Calculated properties

Crystal	Space group	Case	Method	Remark	Result	lab value
orthorhombic Co5 La1 P3	Cmcm, #63	As_P defect (6-fold site), 1 out of 12	r2SCAN meta-GGA	-	lattice constant a 3.618 Å; lattice constant b 11.40 Å; lattice constant c 11.38 Å; mean distance from the doped site to its 6 nearest neighbours 2.351 Å; change in volume per atom 0.902 %	-
(010) monoclinic Ag1 Cu1 Ni1 Sn1 surface	P2_1/m, #11	8.6 Å thick film	HSE06 hybrid DFT	-	calculated band gap 0.00 eV	-
(10-11) rhombohedral Cu1 In4 Pt2 surface	R-3m, #166	3.7 Å thick film	HSE06 hybrid DFT	-	density of states within about 0.2 eV of the Fermi level 0.471 states/eV per atom	-
monoclinic Co1 Fe1 Mn3 Ni1 Pd2	C2/m, #12	-	DFT (PBEsol)	-	density of states within about 0.4 eV of the Fermi level 0.830 states/eV per atom; spin polarisation near the Fermi level -47.30 %; shear modulus (Hill average) 51.90 GPa; Young's modulus (Hill average) 141.2 GPa; largest spin moment on one atom 3.625 μB; Poisson's ratio (Hill average) 0.361	-
stannite Cu2ZnSiTe4	I-42m, #121	S_Te defect, 1 out of 16	DD-r²SCANH	-	calculated widest gap near the Fermi level 0.966 eV; calculated gap between filled and empty levels 0.966 eV	undoped Cu2ZnSiTe4 (tetragonal, I-42m): band gap 1.47 eV
L12 Fe3Pt	Pm-3m	In substituting for Pt, 1 in 8	DFT (PBEsol)	-	density of states within about 0.4 eV of the Fermi level 1.214 states/eV per atom; spin polarisation near the Fermi level -25.99 %; largest spin moment on one atom 2.583 μB	-
monoclinic As1 Cl1 Se1	P2_1/m, #11	nanosheet, layer count 2	MGGAC	-	ionization potential 6.46 eV	-
orthorhombic Cd1 Cs1 F5 K1 Rb1	Imm2, #44	-	SevenNet-l3i5 (machine-learned potential)	-	transverse speed of sound in a polycrystal 1.821 km/s; elastic Debye temperature 218.4 K	-
YPd5Al2	Fmmm	Sn substituting for Al, 1 in 8	PET-OMat-S (machine-learned potential)	-	substitution energy 1.48 eV	-
rhombohedral ordered RhAsTe0.75Se0.25	R3, #146	-	DFT (PBEsol)	doubtful	static dielectric constant 30.8	-
tetragonal trimolybdenum phosphide	I-42m, #121	Se_P defect, with 12.5% selenium	r2SCAN meta-GGA	-	lattice constant a 9.822 Å; lattice constant c 4.834 Å; mean distance from the doped site to its 8 nearest neighbours 2.540 Å; change in volume per atom 0.820 %	-
(110) tetragonal lithium gallate surface	I-42d, #122	9.5 Å thick film	WC	-	ionization potential 6.26 eV	-
cubic Mo1 Ni7	Fm-3m, #225	neutral Mo_Ni defect (next to 12 Ni), supercell of 32 atoms	optPBE-vdW	-	density of states within about 0.4 eV of the Fermi level 1.285 states/eV per atom; spin polarisation near the Fermi level -6.39 %; largest spin moment on one atom 0.341 μB	-
monoclinic In1 Na2 S4 Tl1	P2/m, #10	neutral V_Na defect (site 2 of 2), supercell of 32 atoms	DFT (PBEsol)	doubtful: the moment doesn't fit the electron count, so bands are partly filled on this k-mesh	net spin moment of the cell 0.540 μB; largest spin moment on one atom 0.055 μB	-
cubic perovskite BaOsO3	-	neutral V_Ba defect, vs. pure elements, 35 atoms/cell	r2SCAN meta-GGA	-	formation energy 5.29 eV	-
Cd2Zn3S2Se3	Imm2	Sb substituting for Zn (next to 2 S and 2 Se), 1 in 9	PBEsol+D3(BJ)	doubtful: the moment doesn't fit the electron count, so bands are partly filled on this k-mesh	calculated widest gap near the Fermi level 0.977 eV; calculated gap between filled and empty levels 0.000 eV	-
orthorhombic In1 Ir1 O8 Sc2	Cmmm, #65	neutral Li_i defect, vs. pure elements, 24 atoms/cell	r²SCAN+rVV10	-	formation energy -3.33 eV	-
(101) tetragonal Ni4 Rh5 surface	I4/mmm, #139	9.9 Å thick film	DFT (PBEsol)	-	work function 5.02 eV	-
orthorhombic Mo5 Nb7	Cmmm, #65	neutral N_i defect, supercell of 24 atoms	DFT (PBEsol)	-	density of states within about 0.4 eV of the Fermi level 0.661 states/eV per atom	-
rhombohedral ordered K0.5Li0.5NbO3	R3, #146	-	WC	doubtful: it includes the strain energy of another functional's geometry	formation energy -2.57 eV per atom	-
orthorhombic ordered Ba0.75Sr0.25Se0.75Te0.25	Pmmm, #47	-	WC	doubtful: it includes the strain energy of another functional's geometry	energy of mixing from Ba4Se3Te and Sr4Se3Te in the Pmmm structure 11.74 meV/atom	-
tetragonal Ge1 Na2 O5 Ti1	P4/nmm, #129	neutral H_i defect, vs. pure elements, 36 atoms/cell	r2SCAN meta-GGA	-	formation energy 1.96 eV	-
hexagonal Ga3 Hf3 Sb3 Ti7	P-62m, #189	neutral Sb_Hf defect, vs. pure elements, 32 atoms/cell	PET-OMAD-S (machine-learned potential)	-	formation energy 2.02 eV	-
C15 LuRh2	Fd-3m	Ru substituting for Rh, 1 in 16	r2SCAN meta-GGA	-	lattice constant a 7.416 Å; mean distance from the doped site to its 6 nearest neighbours 2.601 Å; change in volume per atom 0.049 %	-